Simulation summary

Calculations on Ta3WMo3 (space group R3m) (-1.5% biaxial strain in the (0001) plane) with EAM (force field) yield a volume of 16.3 Å³ per atom.